Computed values

Formula  Space group  Method  Result
Na₂Sc₂TiSe₆  C2/m  DFT (r2SCAN)  n(Sc 3d) per atom summed over filled states 1.6; n(Ti 3d) per atom summed over filled states 2.5; mean energy of the filled titanium 3d states measured from the valence band edge -2.77 eV; n(Se 4p) per atom summed over filled states 4.8; mean energy of the filled selenium 4p states measured from the valence band edge -2.38 eV
Nb₃Pd  Cmmm  DFT (r2SCAN)  n(Nb 4d) per atom summed over filled states 4.2; DOS-weighted average of E − EF over occupied Nb 4d states -1.81 eV; n(Pd 4d) per atom summed over filled states 9.2; DOS-weighted average of E − EF over occupied Pd 4d states -3.44 eV
Cs₃Ga₄Al₅  I-4m2  DFT (r2SCAN)  n(Al 3p) per atom summed over filled states 2.2; mean energy of the filled aluminum 3p states measured from the valence band edge -2.80 eV
YNiCu₁₁  C2/m  DFT (r2SCAN)  n(Y 4d) per atom summed over filled states 2.2; DOS-weighted average of E − EF over occupied Y 4d states -3.04 eV; n(Ni 3d) per atom summed over filled states 9.0; DOS-weighted average of E − EF over occupied Ni 3d states -1.68 eV; n(Cu 3d) per atom summed over filled states 9.8; DOS-weighted average of E − EF over occupied Cu 3d states -3.10 eV
CrSi₄O₁₀  P-1  r2SCAN+U  n(Cr 3d) per atom summed over filled states 3.9; mean energy of the filled chromium 3d states measured from the valence band edge -3.39 eV; n(Si 3p) per atom summed over filled states 0.9; mean energy of the filled silicon 3p states measured from the valence band edge -5.52 eV; n(O 2p) per atom summed over filled states 5.1; mean energy of the filled oxygen 2p states measured from the valence band edge -3.73 eV
La₂Rh₃Sn₅  Cmc2₁  DFT (r2SCAN)  n(La 5d) per atom summed over filled states 2.3; DOS-weighted average of E − EF over occupied La 5d states -2.61 eV; n(La 4f) per atom summed over filled states 0.2; DOS-weighted average of E − EF over occupied La 4f states -1.69 eV; n(Rh 4d) per atom summed over filled states 8.4; DOS-weighted average of E − EF over occupied Rh 4d states -2.35 eV
ScIrIn  P-62m  DFT (r2SCAN)  n(In 5p) per atom summed over filled states 2.3; DOS-weighted average of E − EF over occupied In 5p states -3.04 eV
Ni₄CuGe  C2/m  DFT (r2SCAN)  n(Ni 3d) per atom summed over filled states 8.9; DOS-weighted average of E − EF over occupied Ni 3d states -1.76 eV; n(Cu 3d) per atom summed over filled states 9.7; DOS-weighted average of E − EF over occupied Cu 3d states -3.32 eV; n(Ge 4s) per atom summed over filled states 1.5; DOS-weighted average of E − EF over occupied Ge 4s states -10.02 eV
SrIn₃Ga  I4mm  DFT (r2SCAN)  n(Ga 4p) per atom summed over filled states 2.5; DOS-weighted average of E − EF over occupied Ga 4p states -3.12 eV
LiCdInF₆  P4₂nm  DFT (r2SCAN)  n(F 2p) per atom summed over filled states 5.7; mean energy of the filled fluorine 2p states measured from the valence band edge -1.64 eV
Ba2TiPoO6  Fm-3m  DFT (r2SCAN)  n(Ba 5p) per atom summed over filled states 5.9; mean energy of the filled barium 5p states measured from the valence band edge -11.80 eV; n(Ti 3d) per atom summed over filled states 2.0; mean energy of the filled titanium 3d states measured from the valence band edge -3.81 eV; n(Po 6p) per atom summed over filled states 1.6; mean energy of the filled polonium 6p states measured from the valence band edge -5.52 eV
ordered Cd₀.₅Zn₀.₅S  P-4m2  DFT (r2SCAN)  n(Cd 4d) per atom summed over filled states 10; mean energy of the filled cadmium 4d states measured from the valence band edge -7.69 eV; n(Zn 3d) per atom summed over filled states 10; mean energy of the filled zinc 3d states measured from the valence band edge -6.06 eV; n(S 3p) per atom summed over filled states 5.2; mean energy of the filled sulfur 3p states measured from the valence band edge -2.30 eV
Rb₃YAc₂S₆  C2/m  r2SCAN+rVV10  n(Rb 4p) per atom summed over filled states 6.0; mean energy of the filled rubidium 4p states measured from the valence band edge -9.79 eV; n(Y 4d) per atom summed over filled states 1.7; n(Ac 6d) per atom summed over filled states 1.8; n(Ac 5f) per atom summed over filled states 0.5; mean energy of the filled actinium 5f states measured from the valence band edge -1.97 eV
TlAgScCl₆  C2  r2SCAN+rVV10  n(Tl 6s) per atom summed over filled states 1.9; mean energy of the filled thallium 6s states measured from the valence band edge -2.93 eV; n(Tl 6p) per atom summed over filled states 0.7; n(Ag 4d) per atom summed over filled states 9.5; mean energy of the filled silver 4d states measured from the valence band edge -3.11 eV; n(Sc 3d) per atom summed over filled states 1.5
Co2TaTe3  P21/m  r2SCAN+rVV10  n(Co 3d) per atom summed over filled states 7.9; DOS-weighted average of E − EF over occupied Co 3d states -2.23 eV; n(Ta 5d) per atom summed over filled states 4.1; DOS-weighted average of E − EF over occupied Ta 5d states -2.97 eV; n(Te 5s) per atom summed over filled states 1.8; DOS-weighted average of E − EF over occupied Te 5s states -11.83 eV
MnFe3P2  Pmc21  DFT (r2SCAN)  n(Mn 3d) per atom summed over filled states 5.7; DOS-weighted average of E − EF over occupied Mn 3d states -2.84 eV; n(Fe 3d) per atom summed over filled states 6.9; DOS-weighted average of E − EF over occupied Fe 3d states -2.42 eV; n(P 3p) per atom summed over filled states 3.8; DOS-weighted average of E − EF over occupied P 3p states -5.60 eV